DFT results

## Na₂Se(111) deposited on Mg₂Sn(111)
r2SCAN+rVV10 with HSE06 band edges results
ΔEv (Na₂Se relative to Mg₂Sn): -2.91 eV
ΔEc (Na₂Se relative to Mg₂Sn): 0.000363 eV

## AlF₃(011̄2) deposited on Si₂N₂O(110)
r2SCAN+rVV10 with HSE06 band edges results
ΔEv (AlF₃ relative to Si₂N₂O): -3.91 eV
ΔEc (AlF₃ relative to Si₂N₂O): 0.187 eV

## R-3 ScCl3(0001) on R-3m Ca2Pt3O8(0001)
r2SCAN+rVV10 with HSE06 band edges results
ΔEv (ScCl₃ relative to Ca₂Pt₃O₈): -3.35 eV
ΔEc (ScCl₃ relative to Ca₂Pt₃O₈): -1.16 eV

## Cmce BaB2Se6(001) on P3121 BeF2(10-11)
r2SCAN+rVV10 with HSE06 band edges results
ΔEv (BaB₂Se₆ relative to BeF₂): 6.31 eV
ΔEc (BaB₂Se₆ relative to BeF₂): -2.17 eV

## CaS(100) deposited on ZnAl₂Se₄(100)
r2SCAN+rVV10 with HSE06 band edges results
ΔEv (CaS relative to ZnAl₂Se₄): 2.12 eV
ΔEc (CaS relative to ZnAl₂Se₄): 2.29 eV

## MgBr₂(0001) deposited on GeSe(100)
r2SCAN+rVV10 with HSE06 band edges results
ΔEv (MgBr₂ relative to GeSe): -3.07 eV
ΔEc (MgBr₂ relative to GeSe): 1.06 eV

## Fm-3m BaO(100) on Cmc21 Bi2SiO5(110), fit 2
r2SCAN+rVV10 with HSE06 band edges results
ΔEv (BaO relative to Bi₂SiO₅): 1.30 eV
ΔEc (BaO relative to Bi₂SiO₅): 0.786 eV

## LiBr(100) deposited on Li₃N(112̄0), coincidence cell 2
r2SCAN+rVV10 with HSE06 band edges results
ΔEv (LiBr relative to Li₃N): -2.97 eV
ΔEc (LiBr relative to Li₃N): 1.16 eV

## TlCl(110) deposited on YCuO₂(101̄0)
r2SCAN+rVV10 with HSE06 band edges results
ΔEv (TlCl relative to YCuO₂): -0.619 eV
ΔEc (TlCl relative to YCuO₂): -2.28 eV

## AlN(101̄0) deposited on ScN(100)
r2SCAN+rVV10 with HSE06 band edges results
ΔEv (AlN relative to ScN): -1.65 eV
ΔEc (AlN relative to ScN): 3.07 eV

## CaI₂(0001) deposited on Fe₂O₃(0001)
r2SCAN+rVV10 with HSE06 band edges results
ΔEv (CaI₂ relative to Fe₂O₃): -1.13 eV
ΔEc (CaI₂ relative to Fe₂O₃): -0.296 eV

## Pnma P2O5(100) on Fm-3m HfO2(110)
r2SCAN+rVV10 with HSE06 band edges results
ΔEv (P₂O₅ relative to HfO₂): -5.22 eV
ΔEc (P₂O₅ relative to HfO₂): -3.04 eV